DFT results

formula; symmetry; case; method; remark; result; lab value
Ba2Au3Sn4As; P-4m2; neutral Au interstitial, 30-atom cell, from the pure elements; PET-OMAD-S (machine-learned potential); -; defect formation enthalpy ΔHf 0.56 eV; -
AgAs2; No. 14; -; PET-OMat-S (machine-learned potential); -; V/N 23.5 A^3/atom; -
(110)-oriented Ca4Ga2N surface; No. 141; 8.4 Å film; r2SCAN; -; work function Φ 2.59 eV; -
HfZrSn; No. 129; -; N12; -; ΔHf -0.52 eV per atom; -
ScTaO4; Pmn21; -; PBEsol; -; ΔHf -3.14 eV per atom; -
ZnSiO3 (zinc metasilicate); No. 62; (001) facet, 9.6 Å film; HSE06; -; ionization potential 7.84 eV; -
MnB (manganese monoboride); No. 63; (100) facet, 5.8 Å film; HSE06; -; computed energy band gap 0.00 eV; bulk MnB (Pnma): band gap 0 eV (a metal, no gap)
TiCu2Al; Fm-3m; (110) surface, 8.4 Å film; HISS; doubtful: it includes the strain energy of another functional's geometry; surface energy σ 2.05 J/m^2; -
(10-11)-oriented HfPt2O6 surface; No. 162; 12.5 Å film; HISS; -; computed energy band gap 2.61 eV; -
(100)-oriented Mo2CoNi surface; No. 139; 7.4 Å film; LDA; -; "mean density of states in a window of roughly ±0.2 eV centred on EF 1.113 states/eV per atom; spin polarization near the Fermi level -2.45 %; maximum local spin moment 0.401 μB"; -
Ag2Cu3; -; (101) surface slab, about 8 Å thick, with In for the outermost Ag; r2SCAN; doubtful; mean density of states in a window of roughly ±0.2 eV centred on EF 0.275 states/eV per atom; -
Sc6InGa; No. 123; Sn_Ga, 1 in 4; HSE06; -; mean density of states in a window of roughly ±0.4 eV centred on EF 1.185 states/eV per atom; -
AlInV2O8; No. 12; -; r2SCAN; -; "In–neighbour distance averaged over the 6 closest atoms 2.178 Å; Al–neighbour distance averaged over the 6 closest atoms 1.908 Å"; -
V3Te2; No. 139; Se_Te, 1 in 10; HSE06+D3(BJ); -; mean density of states in a window of roughly ±0.4 eV centred on EF 0.534 states/eV per atom; -
InSn2Br5; No. 69; Pb_In, 1 in 4; PET-OMat-S (machine-learned potential); -; energy of substitution 0.57 eV; -
La2CuGa4Al3; No. 115; neutral Vac_Al (5-fold site), 30-atom cell, from the pure elements; LDA; doubtful: it includes the strain energy of another functional's geometry; defect formation enthalpy ΔHf 0.52 eV; -
Si5Ge3Sn2; Cm; -; HSE06; -; computed energy band gap 0.62 eV; -
Nb6WPt; I4/mmm; -; LDA; -; mean density of states in a window of roughly ±0.2 eV centred on EF 0.768 states/eV per atom; -
Mg5ZnIn2; C2/m; neutral Zn-on-Mg antisite (next to 8 Mg and 4 Zn), 32-atom cell; r2SCAN+rVV10; -; mean density of states in a window of roughly ±0.4 eV centred on EF 0.353 states/eV per atom; -
RbKCa2Sb2; No. 99; Ba_Rb, 1 in 4; SevenNet-l3i5 (machine-learned potential); -; energy of substitution -0.69 eV; -
SbSeO; C2; sheet, 2 layers; rVV10; -; electron affinity (EA) 3.91 eV; -
CdZn3Te4; No. 160; Al_Cd, 1 in 4; HSE06; doubtful: it includes the strain energy of another functional's geometry; energy of substitution 1.34 eV; -
(110)-oriented LiMnF4 surface; No. 14; 8.5 Å film; HSE06; -; ionization potential 8.86 eV; -
YAgAl; No. 189; -; PET-MAD-S 1.6 (machine-learned potential); -; "shear modulus (VRH average) 39.68 GPa; Hill-averaged Young's modulus 101.2 GPa; second-order elastic constant C11 120.0 GPa; second-order elastic constant C12 40.72 GPa; second-order elastic constant C13 60.41 GPa; second-order elastic constant C33 110.8 GPa"; -